crystal & symmetry & method & result & lab value \\
\hline
Cs2PtTe2 & Immm & r²SCAN+rVV10 & calculated density 6.35 g cm⁻³; signed distance to the hull of all other phases (positive above) -49 meV/atom; cohesive energy of the solid 3.52 eV/atom & - \\
CoGa2GeNi2 & Cmmm & r2SCAN & calculated density 7.83 g cm⁻³; signed distance to the hull of all other phases (positive above) 14 meV/atom; cohesive energy of the solid 4.22 eV/atom; D(E_F) 0.34 per eV per atom & - \\
Ge3Nb12Pt & Fm-3 & r2SCAN & calculated density 9.28 g cm⁻³; cohesive energy of the solid 6.27 eV/atom; D(E_F) 1.072 per eV per atom & - \\
Pb4HfMo3O15 & P21 & r²SCAN+U & calculated density 7.33 g cm⁻³; signed distance to the hull of all other phases (positive above) 108 meV/atom & - \\
Cu2Gd2LaO10SrTa & P-1 & r²SCAN+U & calculated density 7.69 g cm⁻³; signed distance to the hull of all other phases (positive above) 19 meV/atom & - \\
CaInSi & P3m1 & r2SCAN & calculated density 4.03 g cm⁻³; signed distance to the hull of all other phases (positive above) 148 meV/atom; cohesive energy of the solid 3.41 eV/atom; D(E_F) 0.36 per eV per atom & - \\
AuCu2 & Cmmm & r2SCAN & calculated density 13.23 g cm⁻³; signed distance to the hull of all other phases (positive above) 5 meV/atom; cohesive energy of the solid 3.78 eV/atom; D(E_F) 0.28 per eV per atom & - \\
TlSe-type thallium monosulfide & - & r²SCAN+rVV10 & calculated density 7.61 g cm⁻³; signed distance to the hull of all other phases (positive above) -1 meV/atom; cohesive energy of the solid 3.04 eV/atom & density 7.61 g/cm³ (tetragonal) \\
MgCu5Cd4 & P4/mmm & r2SCAN & calculated density 8.45 g cm⁻³; signed distance to the hull of all other phases (positive above) 78 meV/atom; cohesive energy of the solid 2.52 eV/atom; D(E_F) 0.25 per eV per atom & - \\
AgFSSr & P4/nmm & r2SCAN & calculated density 5.44 g cm⁻³; signed distance to the hull of all other phases (positive above) -16 meV/atom & - \\
La2Ac4O6Te3 & Fmmm & r²SCAN+rVV10 & calculated density 7.80 g cm⁻³; signed distance to the hull of all other phases (positive above) 4 meV/atom; cohesive energy of the solid 6.55 eV/atom & - \\
AlHfTe3 & R-3 & r2SCAN & calculated density 6.05 g cm⁻³; signed distance to the hull of all other phases (positive above) 107 meV/atom; cohesive energy of the solid 4.04 eV/atom & - \\
AlCaNO3Si & Pnma & r2SCAN & calculated density 4.05 g cm⁻³; cohesive energy of the solid 5.94 eV/atom & - \\
In3Li3PdPt3SnTi4 & R3m & r²SCAN+rVV10 & calculated density 9.20 g cm⁻³; signed distance to the hull of all other phases (positive above) 8 meV/atom; cohesive energy of the solid 4.63 eV/atom & - \\
Bi3BrSr4 & Pm-3m & r²SCAN+rVV10 & calculated density 5.82 g cm⁻³; signed distance to the hull of all other phases (positive above) 133 meV/atom; cohesive energy of the solid 3.33 eV/atom; D(E_F) 0.64 per eV per atom & - \\
ordered BeGe0.5Si0.5N2 & Pc & r2SCAN & calculated density 4.14 g cm⁻³; signed distance to the hull of all other phases (positive above) 3 meV/atom; cohesive energy of the solid 5.49 eV/atom & - \\
BeAlAsTe & R3m & r2SCAN & calculated density 4.33 g cm⁻³; cohesive energy of the solid 3.66 eV/atom & - \\
Cu3NiO6Pd2 & Pmmm & r2SCAN & calculated density 6.89 g cm⁻³; signed distance to the hull of all other phases (positive above) 52 meV/atom; cohesive energy of the solid 4.21 eV/atom & - \\
Zr4Ni4GaGe2P & I-42m & r2SCAN & calculated density 7.10 g cm⁻³; cohesive energy of the solid 5.48 eV/atom & - \\
ordered Mg0.5Hg0.5Sb2 & F222 & r²SCAN+rVV10 & calculated density 6.33 g cm⁻³; signed distance to the hull of all other phases (positive above) 72 meV/atom; cohesive energy of the solid 2.34 eV/atom & - \\
BeGeNi5Si & Amm2 & r2SCAN & calculated density 8.00 g cm⁻³; cohesive energy of the solid 4.83 eV/atom; D(E_F) 0.544 per eV per atom & - \\
FeRhO3 & R-3 & r²SCAN+U & calculated density 6.57 g cm⁻³; signed distance to the hull of all other phases (positive above) 45 meV/atom & - \\
ordered AgGeSbSe2.5S0.5 & Pc & r2SCAN & calculated density 5.61 g cm⁻³; signed distance to the hull of all other phases (positive above) 37 meV/atom; cohesive energy of the solid 3.07 eV/atom & - \\
BaNaO6TaTi & R3m & r²SCAN+rVV10 & calculated density 6.46 g cm⁻³; signed distance to the hull of all other phases (positive above) 29 meV/atom; cohesive energy of the solid 6.55 eV/atom & - \\
HIRb2Se & R3m & r²SCAN+rVV10 & calculated density 3.45 g cm⁻³; signed distance to the hull of all other phases (positive above) 10 meV/atom; cohesive energy of the solid 2.81 eV/atom & - \\
Fe2MnO5 & C2/c & r²SCAN+U & calculated density 5.09 g cm⁻³; signed distance to the hull of all other phases (positive above) 12 meV/atom & - \\
Ir2Mo & Pmmn & r2SCAN & calculated density 18.26 g cm⁻³; signed distance to the hull of all other phases (positive above) 120 meV/atom; cohesive energy of the solid 6.87 eV/atom; D(E_F) 0.64 per eV per atom & - \\
Sr3ZnSi2O8 & C2/c & r2SCAN & calculated density 4.73 g cm⁻³; signed distance to the hull of all other phases (positive above) 32 meV/atom; cohesive energy of the solid 5.81 eV/atom & - \\
Au3GdO6 & P63/mmc & r2SCAN & calculated density 8.99 g cm⁻³; signed distance to the hull of all other phases (positive above) 116 meV/atom; cohesive energy of the solid 4.13 eV/atom & - \\
Hg3MoO6 & R-3 & r2SCAN & calculated density 9.25 g cm⁻³; signed distance to the hull of all other phases (positive above) 180 meV/atom; cohesive energy of the solid 3.33 eV/atom & - \\
Na2Cu4TiWTe8 & I-4m2 & r2SCAN & calculated density 4.88 g cm⁻³; signed distance to the hull of all other phases (positive above) 36 meV/atom; cohesive energy of the solid 3.45 eV/atom & - \\
FeSiW & F-43m & r²SCAN+rVV10 & calculated density 10.68 g cm⁻³; signed distance to the hull of all other phases (positive above) 119 meV/atom; cohesive energy of the solid 6.21 eV/atom & - \\